{"compound": "Ba₂Sc₄HfZrO₁₂", "space_group": "Pm", "method": "DFT-PBE", "remark": "doubtful: it includes the strain energy of another functional's geometry", "energy of mixing from BaSc2HfO6 and BaSc2ZrO6 in the Pmc21 structure [meV/atom]": 0.020}